First-principles data

Calculations on Al1 Ga3 Ir4 [Im-3m] with LAK yield a ΔEf of -0.60 eV per atom.
With PET-OMat-S (machine-learned potential), we obtain for Fe4 Ni1 [C2/m] a ΔEf of 0.06 eV per atom.
With RPBE, we obtain for Al2 Hf1 O6 Sr1 [R32] a ΔEf of -2.79 eV per atom.
Calculations on Ca1 Hf2 O6 Pb1 [P4/mmm] with r2SCAN+rVV10 yield a ΔEf of -3.15 eV per atom.
Calculations on Ba1 Ca1 Ge2 Zn2 [P-6m2] with MACE-MPA-0 (machine-learned potential) yield a ΔEf of -0.50 eV per atom.
Calculations on N2 Nb1 Ta1 [Amm2] (Amm2-type order, 58% pairs of dissimilar atoms) with DFT (PBEsol) yield a ΔEf of -1.37 eV per atom.
Measurements on Bi1 Cu1 S2 (Pnma) find a formation enthalpy of -138.2 kJ/mol (298 K, EMF). With PET-OMat-S (machine-learned potential), we obtain for Bi1 Cu1 S2 [R3m] a ΔEf of -0.12 eV per atom.
Calculations on Cr1 Li2 O3 [C2/c] with PBE+U yield a ΔEf of -2.26 eV per atom.
With DFT (PBEsol), we obtain for Au2 P1 Pb1 Sb1 [Amm2] a ΔEf of 0.18 eV per atom.
Experimentally, Ge3N4 (phase not stated) has a formation enthalpy of -67 kJ/mol, or -0.099 eV/atom (298 K). Calculations on phenacite-type trigermanium tetranitride with DFT (PBE) (remark: doubtful: it includes the strain energy of another functional's geometry) yield a ΔEf of -0.02 eV per atom.
Calculations on Co2AuIn2 [P3m1] with PET-OMat-S (machine-learned potential) yield a ΔEf of 0.09 eV per atom.
Calculations on Cs2PdBr3Cl [Amm2] with DFT (PBEsol) yield a ΔEf of -1.37 eV per atom.
With TPSS, we obtain for Cr2 I2 O1 S1 [Pmm2] (remark: doubtful: it includes the strain energy of another functional's geometry) a ΔEf of -0.76 eV per atom.
Calculations on As4 Mg4 Rb1 Y1 [P2/m] with MACE-MPA-0 (machine-learned potential) yield a ΔEf of -0.75 eV per atom.
Calculations on Cu1 Ni1 Sc2 V2 [P4/mmm] with DFT (PBEsol) yield a ΔEf of 0.02 eV per atom.
Calculations on Al11 Ni1 Ta4 [C222] with MACE-MPA-0 (machine-learned potential) yield a ΔEf of -0.32 eV per atom.
Calculations on Pb2HfTiO6 [P4/mmm] with DFT (PBEsol) (remark: doubtful: it includes the strain energy of another functional's geometry) yield a ΔEf of -2.41 eV per atom.
With DFT (PBE), we obtain for Cu4 Ga4 Ni1 Pd1 [P4mm] (remark: doubtful: it includes the strain energy of another functional's geometry) a ΔEf of -0.12 eV per atom.
As measured, Ga2Te3 (α, F-43m) has a formation enthalpy of -239 kJ/mol. With r2SCAN+rVV10, we obtain for Ga2Te3 (gallium sesquitelluride) [R-3m] (remark: doubtful: it includes the strain energy of another functional's geometry) a ΔEf of -0.21 eV per atom.
With PBE+D3(BJ), we obtain for TaWMo2S8 [Imm2] a ΔEf of -1.04 eV per atom.
Calculations on C2 N3 Ta2 W3 [P3m1] with DFT (PBE) (remark: doubtful: it includes the strain energy of another functional's geometry) yield a ΔEf of -0.57 eV per atom.
Calculations on Bi1 In1 O1 Te1 [P4/nmm] with DFT (PBEsol) yield a ΔEf of -0.52 eV per atom.
With DFT (PBE), we obtain for Cd1 Cl4 Mg1 [I-4] a ΔEf of -1.47 eV per atom.
Calculations on Ag1 Au3 Se2 [R-3m] with DFT (PBE) yield a ΔEf of 0.09 eV per atom.